DFT results

- Nb$_2$CN in P4/mmm: DFT-PBEsol (remark: doubtful: the cell and its end members may not have kept one structure) energy of mixing from NbC and NbN in the Fm-3m structure -6.811 meV/atom
- GaIn$_2$S$_4$ in P3m1, freestanding sheet, number of layers: 1: DFT (LDA) (remark: doubtful) work function 4.1 eV
- MgGa2O4 in R3m, neutral O vacancy (site 2 of 4), 28-atom cell, from the pure elements: DFT-PBE (remark: doubtful: it includes the strain energy of another functional's geometry) defect formation energy 5.2 eV
- TiRbCsF$_6$ in P3m1, (11-20) surface, 6.0 Å thick: DFT-PBE electron affinity 2.5 eV
- BiAsSeTe$_2$ in R3m, freestanding sheet, number of layers: 1: r²SCAN+D4 (remark: doubtful) ionization energy 5.3 eV
- ordered Ta$_{0.25}$Nb$_{0.75}$ in Fm-3m, (110) surface, 9.3 Å thick: DFT-PBEsol density of states within about 0.2 eV of the Fermi level 1.313 states/eV per atom
- Ni$_3$Pt in C2/m, (100) surface, 12.7 Å thick: DFT-PBE mean distance to the nearest neighbour 2.522 Å, distance between the film's outermost nuclei 10.68 Å, shortest distance between two atoms 2.487 Å
- Pd$_3$Pt$_3$Fe$_2$ in P4mm, $\mathrm{Cu_{Fe}}$ defect (next to 8 Pd and 4 Pt), dopant: Cu, 12.5%: DFT-PBE lattice constant a 3.898 Å, lattice constant c 7.777 Å, mean distance from the doped site to its 12 nearest neighbours 2.770 Å, change in volume per atom -0.205 %
- CoRhFe$_2$ in P4/mmm: DFT-PBEsol volume 12 Å³/atom
- Ni$_2$CaAs$_2$ in I4/mmm, (100) surface, 8.2 Å thick: DFT-PBE density of states within about 0.2 eV of the Fermi level 0.595 states/eV per atom
- NaLaCd4P4 in P2/m, (100) surface, 14.0 Å film: DFT (LDA) calculated smallest direct gap 0.797 eV
- Y2AlGaO6 in R-3: DFT-PBE volume 11 Å³/atom
- ordered MoS$_{0.75}$Se$_{1.25}$ in P3m1, vanadium substituting for Mo (site 2 of 4), 1 out of 12: r²SCAN+D3(BJ) substitution energy 0.0 eV
- wurtzite InN in P6$_3$mc, (10-10) surface, 15.3 Å thick: DFT (LDA) electron affinity 5.1 eV; vs experiment: InN (P63mc): electron affinity = 5.8 eV (approximate)
- MoNbN$_2$ in P-6m2, (11-20) surface, 5.9 Å thick: SevenNet-l3i5 (machine-learned potential) surface energy 1.5 J/m2
- orthorhombic PtSi in Pnma, (001) surface, 12.0 Å film: DFT-PBE work function 4.7 eV; vs experiment: PtSi (Pnma): work function = 4.97 eV